DFT results

step CH3CH2OH* → CH3CH2O* + H* on hfac-precovered Rh(111) (1.3 hfac/nm²), 1.57 nm² cell, hfac: hexafluoroacetylacetonate
functional: optB88-vdW//rev-vdW-DF2
remark: not checked against measurements
reaction energy (each species adsorbed separately): 0.06 eV